Simulation summary

r2SCAN meta-GGA gives Nb$_3$Mo (space group Fm$\bar{3}$m, No. 225) a density of states within about 0.4 eV of the Fermi level of 1.078 states/eV per atom.